compound & symmetry & case & theory & result \\
\hline
Y9In3N2 & P-3m1 & (0001) surface, ending in Y3In over N, Y3In and N & r²SCAN & outward shift δz of outer Y atoms with respect to mid-slab 0.04 angstrom; outward shift δz of outer In atoms with respect to mid-slab -0.09 angstrom \\
Mo0.25In0.75P & F-43m & randomly substituted solid solution & r2SCAN+rVV10 & formation energy per atom -0.1 eV per atom \\
Cu0.35Ag0.65InTe2 & I-42d & random alloy & r2SCAN+rVV10 & ΔE_mix 3.6 meV per atom; regular-solution interaction parameter 0.064 eV per shared site; ρ_calc 5.98 g/cm³; deviation from Vegard's law, (V − V_Vegard)/V_Vegard -0.1 % \\
Sc5Si1.5Sn1.5 & P63/mcm & random alloy & r²SCAN & ΔE_mix 23.3 meV per atom; regular-solution interaction parameter 0.248 eV per shared site; ρ_calc 4.29 g/cm³; deviation from Vegard's law, (V − V_Vegard)/V_Vegard 0.2 % \\